DFT results

Q: What does DFT-r2SCAN give for substitutional phosphorus on the selenium site (P_Se) in rhombohedral thallium arsenic selenide in R3m, #160 (1 in 12)?
A: The net spin magnetization integrated over the cell is 1 Bohr magnetons and the maximum local spin moment is 0.240 Bohr magnetons.

Task: estimate the DFT (LDA) result for cubic InAgLi2 in F-43m, #216.
Answer: density of states within about 0.4 eV of the Fermi energy 0.334 states/eV per atom

Task: estimate the DFT-PBE result for monoclinic Nb3Ta3CN5 in Pm, #6.
Answer: formation energy from the elements -1.1 eV per atom

Task: estimate the DFT-PBE result for the (100) facet of tetragonal NiCoHfSi2 in I-4m2, #119 (3.7 Å film).
Answer: mean nearest-neighbor separation 2.257 Å, vertical distance between the film's topmost and bottommost nuclei 3.044 Å and minimum nearest-neighbour distance 2.208 Å

Q: What does PBE+D3(BJ) give for cubic Ba4As3 in I-43d, #220?
A: The density of states within about 0.4 eV of the Fermi energy is 0.650 states/eV per atom.

Q: What does DFT-PBEsol give for neutral interstitial selenium (Se_i) in trigonal Sn3SeTe2 in P-3m1, #164 (24-atom cell) (remark: doubtful: the k-points may have missed a band edge, or a crossing of bands)?
A: The computed occupied-unoccupied gap is 0.000 eV.

Q: What does DFT (LDA) give for the (11-20) facet of trigonal Si3C in P3m1, #156 (10.1 Å film)?
A: The density of states within about 0.2 eV of the Fermi energy is 0.144 states/eV per atom.

Task: estimate the DFT (LDA) result for the (110) facet of L10 CuNi (10.3 Å film).
Answer: surface energy γ 2.5 J m-2